Simulation summary

DFT-HSE06 predicts that HfSn$_{2}$S$_{6}$ in #164 has a computed energy band gap of 2.02 eV.

r2SCAN gives the Si-terminated 3C-SiC(111) surface with 2/3 ML H and 1/3 ML OLi at a strain of −0.5% an ionization potential of 4.27 eV.

DFT-r2SCAN gives Na2HfO3 in C2/c a ρ of 6.17 g cm⁻³, a decomposition energy ΔE$_{d}$ (compound minus competing phases) of -100 meV atom⁻¹ and an atomization energy per atom of 5.69 eV per atom.

DFT (LDA) gives Ag$_{3}$Te$_{2}$ in #129 (compare: mixture) a LDA equilibrium volume of 23.30 Å3/atom and a LDA-calculated formation enthalpy ΔH$_{f}$ at 0 K of 0.046 eV per atom.